Calculated properties

| formula | symmetry | case | theory | average electron effective mass [m_e] | experimental value |
|---|---|---|---|---|---|
| Hg3ZnTe4 | Pc | - | mBJ | 0.04 | - |
| Bi1 O6 Pb2 Sc1 | R-3 | uniaxial strain ∥ [0001]: -0.75% | mBJ | 0.56 | - |
| Mn1 Se1 | R-3m | - | r2SCAN+rVV10 | 0.94 | - |
| Se1 Zn1 | P6<sub>3</sub>mc | - | HSE06 hybrid DFT | 0.13 | Se1 Zn1 (F-43m): electron mass = 0.14 m_e (298 K) |